Simulation summary

HSE06 run on ZnGa2STe2Se [P1], -0.8% biaxial strain in the (100) plane finished: theoretical minimum direct energy gap = 1.888 eV